DFT (r2SCAN) run on terbium iron boride (Tb3FeB7) (space group Cmcm) finished: site moments without 4f moments (Fe) = 0.36 μB
DFT (r2SCAN) run on Ag2Au4Ga (space group C2/m) finished: resistivity times mean free path along worst axis = 17.8 ×10⁻¹⁶ Ω m²
DFT (r2SCAN) run on intermetallic ScTa2Ru3 (space group P4/mmm) finished: bulk modulus = 219 GPa
r²SCAN+rVV10 run on Ba2Ag (space group Pnma) finished: density = 4.68 g/cm³